Calculated properties

formula  case  method  transition-state N–O distance (reacting atoms) [Å]  transition-state N–Ti distance (reacting atoms) [Å]  transition-state O–Ti distance (reacting atoms) [Å]
clean (100)-oriented TiN surface  reaction Mo(MeCp)(CO)2(NO) → O* + C8H7MoNO2* (Mo(MeCp)(CO)2(NO) = dicarbonyl(methylcyclopentadienyl)(nitrosyl)molybdenum) at a full inhibitor layer of acetic acid (bound by AcOH → C2H3O2* + ½ H2; 5.6 per nm²), less one molecule per cell,, 1.78 nm² of surface per supercell  r²SCAN+rVV10  1.68  2.14  1.77